Simulation summary

| Crystal | Space group | Case | Functional | Remark | Result |
|---|---|---|---|---|---|
| Sr7Ca3 | P-1 | (100) surface, 11.1 Å film | optB88-vdW | doubtful | density of states within about 0.2 eV of the Fermi level 1.314 states/eV per atom |
| Sc<sub>5</sub>O<sub>2</sub> | P-1, No. 2 | neutral Sc vacancy (site 3 of 3), 28-atom supercell | MS-B86bl | - | density of states within about 0.4 eV of the Fermi level 0.949 states/eV per atom |
| VMn<sub>3</sub>Te<sub>8</sub> | R-3m, No. 166 | - | r²SCAN+rVV10 | - | density of states within about 0.4 eV of the Fermi level 0.423 states/eV per atom; spin polarisation near the Fermi level 57.82 %; largest spin moment on one atom 3.681 μB |
| ZnO | - | Se-on-Zn substitution, 1 in every 18 substituted | r²SCAN | - | substitution energy 5.1 eV |
| CeAgCd2 | Fm-3m | (110) surface, 5.0 Å film | MVS | - | work function 3.5 eV |
| TaW4Mo | P21/m | Ti substituting for Ta, 1 in 4 | rev-vdW-DF2 | doubtful: it includes the strain energy of another functional's geometry | substitution energy -0.1 eV |
| Mn<sub>2</sub>ZnGa | Fm-3m, No. 225 | - | r²SCAN | - | volume 14 Å³ per atom |
| CoSeBr | C2/m, No. 12 | sheet, 1L | HSE06 | - | ionization potential 6.5 eV |